Formula  Symmetry  System  Theory  Remark  Result
Li6AcSb3  R-3m  elements: metals  r2SCAN meta-GGA  -  formation energy E_f of the most favorable swap defect between two different elements 2.30 eV
Na2Ca(O2)2  P21/c  -  HSE06 hybrid DFT  -  volume per atom 12.7 Å³/atom
NaGa3Te5  P213  -  r2SCAN+rVV10  with most of the surface rearranged  weighted surface energy of the Wulff shape 0.34 J/m2; Wulff area ratio A_{hkl}/A_total for the dominant form 38 %; flatness of the equilibrium crystal shape 1; particle elongation (Gibbs–Wulff construction) 1; sphericity of the equilibrium crystal shape 0.96; formation energy of a 5 nm nanoparticle -0.447 eV atom⁻¹
Ta3SeI4Br3  P63mc  -  r2SCAN+rVV10  -  magnetization M 0.00 Bohr magnetons per atom
Ba9Sb2Te6  P-31m  -  HSE06 hybrid DFT  -  calculated band gap Eg 1.32 eV
KCa11Sb6  P4/nmm  -  r2SCAN+rVV10  -  G 25 GPa; elastic modulus (E) 61 GPa
SrC2  C2/m  -  HSE06 with spin-orbit coupling where it matters, at 300 K  -  conduction-band DOS effective mass from HSE06 0.97 m₀
Bi2Te3  P-3c1  (0001) surface  r2SCAN+D4  -  surface energy σ 0.09 J/m2
HfVGe  I4/mmm  -  r2SCAN meta-GGA  -  incompressibility 142 GPa
W2TeSe3  P-6m2  -  HSE06 hybrid DFT  -  calculated band gap Eg 1.08 eV
Ta3NbGa2C  Fd-3m  (211) surface  r2SCAN meta-GGA  -  surface energy σ 2.37 J/m2
Sr12Ta7ReO32  P1  -  HSE06 hybrid DFT  -  calculated band gap Eg 2.71 eV
Ir4GaGe3  Pm  (001) surface  r2SCAN meta-GGA  on the Ga side of (001), with the saddle 0.08 eV below the gas  r2SCAN activation energy for H2O dissociation from the gas phase 0.00 eV
PaPo2  P-3m1  -  r2SCAN+D4  -  magnetization M 0.00 Bohr magnetons per atom
CoAsS  P213  (100) facet, nonmagnetic calculation  r2SCAN meta-GGA  -  surface energy σ 1.17 J/m2
V9S16  Pm  -  r2SCAN meta-GGA  the magnetic order is undecided  magnetization M 0.00 Bohr magnetons per atom